Computed values

Q: What does r2SCAN meta-GGA give for La2FeRhSi2 (P-4m2, #115)?
A: The plasma frequency is 1.74 eV, the rms Fermi velocity is 1.89 ×10⁵ m/s, the resistivity times mean free path is 34.3 ×10⁻¹⁶ Ω m², the lowest plasma frequency is 1.69 eV, the highest plasma frequency is 1.84 eV and the resistivity times mean free path along best axis is 33.3 ×10⁻¹⁶ Ω m².

Q: What does r²SCAN shifted to the HSE06 gap give for Na3Ca3ReO8 (R-3m, #166)?
A: The onset of direct absorption at 1 per μm is 2.81 eV, the calculated onset above band gap is 0.06 eV, the onset of direct absorption at 10 per μm is 3.11 eV, the direct absorption at 589 nm is 0.00 per μm and the efficiency of an ideal solar cell 0.5 μm thick by direct absorption is 6.5 %.

Task: estimate the r²SCAN+rVV10 result for Sr6SbP3 (P21/m).
Answer: mean Bader charge (Sr) 1.39 e, mean Bader charge (Sb) -2.06 e and mean Bader charge (P) -2.10 e

Q: What does r²SCAN+rVV10 give for C12H10Cu3N36O2 (P-1, #2)?
A: The bulk over shear modulus is 2.19, the longitudinal sound speed is 5.30 km/s, the transverse sound speed is 2.83 km/s, the mean sound speed is 3.16 km/s, the Debye temperature is 440 K and the minimum lattice thermal conductivity is 1.3 W/(m K).

Q: What does r²SCAN+U+rVV10 shifted to the HSE06 gap give for KAgCoBr4 (I-4, #82)?
A: The refractive index at long wavelengths is 1.79, the electronic permittivity is 3.22, the refractive index at 589 nm is 1.84, the birefringence at long wavelengths is 0.099, the birefringence at 589 nm is 0.111 and the Abbe number is 25.

Q: What does r2SCAN meta-GGA give for Y4Mg5 (I4/mmm, #139)?
A: The interband ε2 (0.5 eV) is 82, the interband ε2 (0.75 eV) is 58, the interband ε2 (1 eV) is 39, the interband ε2 (1.25 eV) is 33, the interband ε2 (1.5 eV) is 26 and the interband ε2 (2 eV) is 15.

Q: What does r2SCAN meta-GGA give for Sc3Pt4Ge4 (Immm, #71)?
A: The interband ε2 (0.5 eV) is 21, the interband ε2 (0.75 eV) is 14, the interband ε2 (1 eV) is 11, the interband ε2 (1.25 eV) is 14, the interband ε2 (1.5 eV) is 20 and the interband ε2 (2 eV) is 22.

Q: What does r2SCAN meta-GGA give for BaScOsO6 (P312, #149)?
A: The field gradient Vzz (Ba) is -5.53 ×10²¹ V/m², the field gradient's asymmetry (Ba) is 0.00, the quadrupole coupling size (Ba) is 31.6 MHz, the highest NQR line (Ba) is 15.8 MHz, the field gradient Vzz (Sc) is 1.10 ×10²¹ V/m² and the field gradient's asymmetry (Sc) is 0.00.

Task: estimate the r2SCAN meta-GGA result for CaCoNiAs2 (I-4m2, #119).
Answer: mean Bader charge (Ca) 1.41 e, mean Bader charge (Co) 0.11 e, mean Bader charge (Ni) -0.05 e and mean Bader charge (As) -0.73 e

Task: estimate the r2SCAN meta-GGA result for CuAgAuZn2 (Cmcm, #63).
Answer: volume 15 Å³/atom

Q: What does r2SCAN meta-GGA give for Y9Mg5Pt4 (P4/mmm, #123)?
A: The unscreened plasma energy of free electrons is 2.66 eV, the least unscreened plasma energy over polarisations is 2.30 eV, the lowest plasmon is 11.88 eV, the plasmonic quality −ε1/ε2 at 633 nm is 0.26, the sunlight absorbed by an opaque piece is 42 % and the daylight through a 10 nm film is 34 %.

Task: estimate the r2SCAN meta-GGA result for ZrCuIn (P63mc).
Answer: electrons per atom (filled shells, Zr 4d) 3.0, band centre from the Fermi level (filled shells, Zr 4d) -1.88 eV, electrons per atom (filled shells, Cu 3d) 9.6, band centre from the Fermi level (filled shells, Cu 3d) -3.30 eV, electrons per atom (filled shells, In 5s) 1.2 and band centre from the Fermi level (filled shells, In 5s) -6.08 eV